Computed values

Crystal, Space group, System, Theory, "Distance from the Se atom to its nearest neighbour, O (charge +6) [Å]", Displacement of the Se atom from the lattice site (charge +6) [Å], "Distance from the Se atom to its nearest neighbour, Ti (charge 0) [Å]", Displacement of the Se atom from the lattice site (charge 0) [Å]
Pb2ZrTiO6, R3m, "Se dopant on an O site, Wyckoff 9b, coordination shell 1 × Ti and 1 × Zr, mean distance 2.05 Å", DFT-HSE06, 1.72, 2.09, 2.39, 0.26